crystal & space group & system & functional & remark & result \\
\hline
WMo & Cmme & - & GGA-PBEsol & - & density of states within about 0.2 eV of the Fermi level 0.547 states/eV per atom; mean Fermi velocity 7.403 10⁵ m/s \\
HfWS2Se2 & - & nanosheet, lattice fixed to that of HfZrS2Se2 & WC & - & density of states within about 0.2 eV of the Fermi level 0.731 states/eV per atom \\
HfTe2 & P-3m1 & - & GGA-PBE & - & density of states within about 0.2 eV of the Fermi level 0.296 states/eV per atom; mean Fermi velocity 5.145 10⁵ m/s \\
CsSb2 & Fd-3m & - & r²SCAN & doubtful & density of states within about 0.2 eV of the Fermi level 0.893 states/eV per atom \\